Simulation summary

rev-vdW-DF2//r2SCAN+rVV10 predicts that the reaction [S]* + Hf(NMe2)4 → NMe2* + [S]Hf(NMe2)3* (Hf(NMe2)4 = tetrakis(dimethylamido)hafnium) at a full inhibitor layer of butanethiol (bound by BuSH → C4H9* + S* + ½ H2; 2.7 per nm²) on bare W(110) (1.48 nm² cell) (remark: not checked against measurements) has a reaction energy (from the separated reactants to the adsorbed products) of 0.19 eV. ωB97M-V//ωB97X-D3(BJ) gives the gas-phase DEA reaction SiFClBr + e⁻ → SiFBr⁻ + Cl (remark: not checked against measurements) a thermochemical threshold energy at 0 K of 1.81 eV. LAK ΔSCF on r2SCAN geometries gives a Zn atom (with a share of the trapped electrons; neighbours O at 1.95, 2.00 and 2.14 Å; nearest metal Zn at 2.48 Å; 3.54 Å from the defect) at interstitial H (charge -1; as a hydroxyl; nearest metals Zn at 2.3 Å, In at 2.4 Å, Zn at 2.4 Å, Zn at 2.5 Å and Zn at 2.8 Å) in amorphous InGaZnO4 (remark: not checked against measurements; a learned potential made the glass; it may ionize in a larger cell; metals trap two of the electrons, and in HSE06 such forms are almost never as stable as charge +1; includes a lasting rearrangement of the glass; without the cell's charged background, about 0.2 eV higher per unit of positive charge) a core-level Zn 2p binding-energy shift (relative to its element's mean in the defect-free film) of -0.72 eV. r2SCAN-D4//ωB97X-D3(BJ) predicts that electron-impact dissociative attachment of VOF gas forming VF and O⁻ (remark: not checked against measurements) has a thermochemical threshold energy at 0 K of 4.96 eV. DD-r2SCAN gives B on Si's site in alpha-quartz SiO2 [P3221] (net spin 2 μB at charge +1 and 1 μB at charge 0, in a metastable form at charge 0) (remark: the same atoms are lower as another defect; such values missed their lab check) a vertical emission energy if radiative (electron capture at charge +1) of 6.65 eV, a vertical photoionization energy (electron release from charge 0) of 10.41 eV, a vertical emission energy if radiative (hole capture at charge 0) of 0.17 eV and a vertical photoionization energy (hole release from charge +1) of 3.93 eV. HSE06 on r2SCAN geometries gives a Zn atom (bonded to 4 O; 3.32 Å from the defect) at an O vacancy (charge +2; the missing O was bonded to 2 In, 1 Ga and 1 Zn; nearest metals In at 2.0 Å, Zn at 2.2 Å, Ga at 2.3 Å, In at 2.7 Å and Zn at 3.3 Å) in amorphous In-Ga-Zn-O (In:Ga:Zn = 1:3:6) (remark: such values missed their lab check; a learned potential made the glass; includes a lasting rearrangement of the glass) a quadrupole coupling C_Q of ⁶⁷Zn of 23.7 MHz. RPBE ΔSCF on r2SCAN+rVV10 geometries gives a surface Ru atom (bonded to 9 Ru, and to F of the adsorbate; 1.2 Å below the adsorbate-free surface's top heavy atom) beside intact adsorbed SiMe3F on Ru(0001), with a quarter layer of O in hcp hollows (2×2) (coverage 0.99 per nm²) (remark: its lab check passed, but had no case like this) a core-level Ru 3d5/2 binding energy (from the Fermi level, calibrated to one measured line) of 279.65 eV and a core-level Ru 3d5/2 binding-energy shift (relative to the substrate's own line) of -0.35 eV. RPBE//rev-vdW-DF2 predicts that the elementary step SiCl2F2* → SiCl2F* + F* over the silicon-terminated (021) facet of C49-phase TiSi2 (axis convention a < c < b) (remark: not checked against measurements) has a reaction energy (each species adsorbed separately) of -0.12 eV. optB88-vdW//rev-vdW-DF2 predicts that the reaction 2 Ni(dmap)2(g) + 2 Si2Cl6(g) → Ni2Si(s) + 4 CH3N(CH3)CH2C(CH3)O(g) + 3 SiCl4(g) + 2 H2(g) (dmap: 1-dimethylamino-2-propoxide) (remark: this method missed its lab check, putting depositions too far uphill) has an electronic reaction energy of 0.72 eV, a reaction free energy with each gas at 1 bar (200 °C) of -4.31 eV, a reaction free energy with each gas at 1 bar (300 °C) of -5.20 eV and a reaction free energy with each gas at 1 bar (400 °C) of -6.09 eV. rev-vdW-DF2 predicts that Ru_5 on a bare (110)-oriented rutile TiO2 substrate (lowest form found, unreacted with the surface) (remark: the same calculation in r2SCAN+rVV10 missed its lab check; depends on the slab's thickness) has a binding energy per atom against isolated adatoms (positive if bound) of 2.00 eV, an energy to detach one atom as an isolated adatom of 2.88 eV, an energy per atom relative to the bulk metal of 2.41 eV, a binding energy per atom against free atoms (positive if bound) of 4.75 eV and an energy to split into adsorbed clusters of 3 and 2 atoms of 3.05 eV. DFT (PBEsol) predicts that t-phase (P42/nmc) ZrO2 with an uncompensated O-vacancy concentration of 3.12% of O sites (clamped to the polar phase's (111) plane at -2% biaxial strain, in its own lowest orientation, Zr32O62 cell) (remark: the same calculation in r2SCAN+rVV10 missed its lab check) has a mean static permittivity (at fixed strain) of 37.9, a static permittivity normal to the film (at fixed strain, with its fourfold axis at about 55° to the film's normal) of 38.9, a lowest principal static permittivity (at fixed strain) of 19.3, a middle principal static permittivity (at fixed strain) of 42.6 and a highest principal static permittivity (at fixed strain) of 51.8. r2SCAN+rVV10 gives Si interstitial within a freestanding 2H-MoS2 monolayer (remark: the same atoms are lower as another defect; such values missed their lab check) a transition level above valence band (+1/0) of 0.15 eV, a transition level below conduction band (+1/0) of 1.62 eV, a transition level relative to the vacuum level (+1/0) of -6.01 eV, a transition level above valence band (0/-1) of 1.92 eV, a transition level below conduction band (0/-1) of -0.15 eV and a transition level relative to the vacuum level (0/-1) of -4.24 eV. a mean-field microkinetic model on r2SCAN+rVV10//rev-vdW-DF2 (worse than guessing on published processes) gives ABC-type thermal ALD of Rh on Rh(111) (A = Rh(acac)3, B = CH3CH2I, C = H2) (doses: 10 Pa for 2 s then 100 Pa for 10 s then 100 Pa for 10 s, with 5 s purges, acac: acetylacetonate) (remark: this model missed its lab check; the model has no sink for the precursor's carbon, so any that stays limits growth; no sign that the precursor is stable; the slab's lower magnetic state isn't used) a highest temperature of the ALD window (scanned from 50 to 400 °C) of 400 °C. r2SCAN meta-GGA gives Ir (fcc) sigma-3 (111)[1-10] symmetric tilt grain boundary containing P (one solute atom per 0.77 nm²) (remark: not checked against measurements) a free-surface segregation energy from a substitutional site in bulk Ir (negative if bound) (solute at its most stable site on either fracture surface) of -3.57 eV. HSE06 (partly with r2SCAN force constants) + T-matrix and Boltzmann transport gives B replacing Ga (BGa) in monoclinic gallium oxide (tetrahedral Ga site, neutral, B relaxed off the site, 1e20 defects/cm³) (remark: the same calculation in r2SCAN missed its lab check; the longest shear waves are probably too slow) a mean phonon-defect scattering rate from the mass change alone (1 THz) of 0.052 ns⁻¹. rev-vdW-DF2//r2SCAN+rVV10 predicts that hydroxylated α-Al2O3(0001), with 15.3 bridging OH per nm², after replacing 0.7 OH per nm² by F (1.37 nm² cell) has a shift of the vacuum level from the unmodified surface (against the potential deep in the slab) of 0.14 eV. PBEsol on r2SCAN+rVV10 geometries gives Y-doped 180° (010) domain wall (Y on the Hf site) in the polar orthorhombic Pca2_1 phase of HfO2 (with the tetragonal pattern reversed and the polar layers in register, which is locally Pbca, at +1% biaxial strain across the polar axis, charge -1, defect at (0, 0, 0) of the non-polar parent's cell, one defect per 53 Å² of wall) (remark: not checked against measurements; uncorrected for its images' field, which can attract the wall) a binding energy to the wall (positive if they attract) of 0.046 eV and a size of its energy difference between the two domains of 0.000 eV. ωB97M-V/SMD//B3LYP-D4 predicts that the intermediate in the aqueous oxidation of the Si-Si bond of SiH(OSiH3)2-SiH3 (a cluster model of silicon's native oxide) by H2O2 (3 further explicit waters, etchant at 1 mol/L, multistep oxidation; at this point: adduct) has a Si-Si Wiberg bond order (bond to the leaving group) of 0.89, an intrinsic atomic orbital charge on the central Si of 1.19 e and an intrinsic atomic orbital charge on the leaving Si of 0.30 e. scalar-relativistic r2SCAN gives an isolated neutral C–In atom pair (lowest electronic state found) an energy of the next electron configuration found above the lowest (0.15 Å apart) of 0.13 eV, an energy of the next electron configuration found above the lowest (0.2 Å apart) of 0.95 eV, an energy of the next electron configuration found above the lowest (0.25 Å apart) of 0.25 eV, an energy of the next electron configuration found above the lowest (0.3 Å apart) of 0.47 eV, an energy of the next electron configuration found above the lowest (0.35 Å apart) of 0.93 eV and an energy of the next electron configuration found above the lowest (0.4 Å apart) of 0.95 eV. r2SCAN+rVV10 predicts that the etch step (*Si)3Si(NH2) + H2O(g) → (*Si)2Si(NH2)(OH) + *SiH (H2O breaking the Si-Si back bond) on Si(111):H (1 H per top Si) (1.15 nm² cell) has a Si-O distance at the transition state (a bond that the reaction forms) of 1.81 Å, a Si-H distance at the transition state (a bond that the reaction forms) of 1.85 Å, a O-H distance at the transition state (a bond that the reaction breaks) of 1.10 Å, a Si-Si distance at the transition state (a bond that the reaction breaks) of 3.21 Å and a lower bound on the transition state's imaginary frequency of 427 cm-1. DD-PBE0 on HSE06 geometries predicts that La on Hf's site next to a vacancy of O in monoclinic HfO2 [P21/c] (charge +2, spin 1/2, on the O site with 3 Hf at a mean 2.08 Å, about C1 symmetry, nucleus: Hf with 7 O at 2.04 to 2.21 Å, 2.19 Å from the atom with the most spin) (remark: the isotropic part lacks core polarization) has an isotropic ¹⁷⁷Hf hyperfine coupling a of -13.8 MHz and an axial ¹⁷⁷Hf hyperfine coupling b (A∥ = a + 2b) of -0.69 MHz. r2SCAN-D4//PBE0-D3(BJ) predicts that the gas-phase reaction CH2CHCHCHCCH → CH2CHCHCCCH + H (remark: not checked against measurements) has a reaction enthalpy at 298 K of 385.8 kJ/mol. HSE06 hybrid DFT gives Si replacing Al (SiAl) in aluminum nitride (AlN) (charge +1) an on-site force constant of Si (softest direction) of 30.6 eV/Å², an on-site force constant of Si (intermediate direction) of 32.4 eV/Å² and an on-site force constant of Si (stiffest direction) of 32.4 eV/Å². optB86b-vdW on r2SCAN geometries predicts that V_Mo migration in molybdenum phosphide (MoP) [P-6m2] (self-diffusion) (remark: not checked against measurements; a structure wasn't relaxed in its final electronic state; a saddle isn't fully relaxed; activation energies built on it missed their lab check) has a migration barrier (within the (001) plane) of 3.98 eV and a upper bound on the migration barrier (in all three dimensions) of 5.50 eV. rev-vdW-DF2 predicts that the ring → chain transition of a C6 cluster adsorbed on the silicon-terminated (111) face of CoSi2 (chain-C6: a chain of bare carbon atoms, ring-C6: a ring of bare carbon atoms) has a C-C distance in the transition state (breaking bond) of 2.01 Å, a magnitude of the transition state's imaginary frequency (rigid slab) of 426 cm-1, a net Bader charge on the adsorbate in the transition state of -2.68 e and a zero-point correction to the forward barrier of -0.04 eV. DD-RSH-CAM predicts that Gd replacing Zr (GdZr) in ordered Hf0.5Zr0.5O2 [P21] (an ordered alloy) (remark: this method missed its lab check) has a highest stable charge of 1 e and a lowest stable charge of -1 e. r2SCAN meta-GGA gives molybdenum (Mo) [Im-3m] (in biaxial tension in (110), equal strains in the plane, free along its normal) a volume change (at 10% biaxial strain) of 9.2 %, a volume change (at 11% biaxial strain) of 9.3 % and a volume change (at 12% biaxial strain) of 9.4 %. ωB97M-V/SMD//B3LYP-D4 predicts that the first intermediate in the aqueous cleavage of the Zr-O bond of ZrF3-OZr(OH)3 (a cluster model of ZrO2) by HF with H3O⁺ (3 further explicit waters, etchant at 1 mol/L, its parts already together, a path on which the metal first binds the new group; at this point: with the bond whole and a new group other than water on the metal) has a Zr-O Wiberg bond order (bond to the leaving group) of 0.43, an intrinsic atomic orbital charge on the central Zr of 1.91 e and an intrinsic atomic orbital charge on the leaving O of -0.81 e. scalar-relativistic r2SCAN predicts that an isolated neutral Ar–Ru atom pair (lowest electronic state found, relative to the separate atoms) (remark: not checked against measurements) has an interaction energy (2 Å apart) of 1.973 eV, an interaction energy (2.2 Å apart) of 1.104 eV, an interaction energy (2.4 Å apart) of 0.517 eV, an interaction energy (2.6 Å apart) of 0.246 eV, an interaction energy (2.8 Å apart) of 0.116 eV and an interaction energy (3 Å apart) of 0.050 eV. transition-state theory on r2SCAN+rVV10 gives bis(dimethylamino)dimethylsilane adsorbed on bare TiN(100) (1.16 nm² cell) (remark: not checked against measurements) a Arrhenius activation energy of molecular desorption (250 °C) of 1.31 eV, a log10 of the prefactor of molecular desorption in s⁻¹ (250 °C) of 20.5, a log10 of the rate constant of molecular desorption in s⁻¹ (150 °C) of 4.8, a log10 of the rate constant of molecular desorption in s⁻¹ (250 °C) of 7.8, a log10 of the rate constant of molecular desorption in s⁻¹ (350 °C) of 9.8 and a log10 of the rate constant of molecular desorption in s⁻¹ (450 °C) of 11.3. PBE0-D3(BJ)//ωB97X-D3(BJ) predicts that the gas-phase dissociative electron attachment e⁻ + IrBr2 → IrBr + Br⁻ (remark: not checked against measurements) has a thermochemical threshold energy at 0 K of 0.23 eV. DD-PBE0 on HSE06 geometries predicts that the In self-interstitial (In_i) in indium phosphide (InP) (charge +2, spin 1/2, about Td symmetry, nucleus: P with 5 In at 2.62 to 2.69 Å, 2.62 Å from the atom with the most spin, mean of 4 alike) (remark: the isotropic part lacks core polarization) has an isotropic ³¹P hyperfine coupling a of 157 MHz and an axial ³¹P hyperfine coupling b (A∥ = a + 2b) of 10.1 MHz.